Calculated properties

Q: What does HSE06 give for Zn substituting for Ca in Ca2SnO4 (space group Pbam) (1 in 8) (remark: doubtful: it includes the strain energy of another functional's geometry)?
A: The substitution energy E_sub is 3.88 eV.

Q: What does HSE06 give for a Ru_{Ti} center in manganese titanium vanadium selenide MnTiVSe4 (space group No. 1) (substitution level 1/4)?
A: The substitution energy E_sub is 2.55 eV.

Task: estimate the PBEsol result for Pd substituting for Ni in Co2NiCuAl4 (space group P4mm) (1 in 4).
Answer: substitution energy E_sub -0.22 eV

Q: What does MACE-MPA-0 (machine-learned potential) give for As substituting for Ge (next to 1 Ge and 3 Sn) in Sn5Ge7 (space group P3) (1 in 21)?
A: The substitution energy E_sub is -0.13 eV.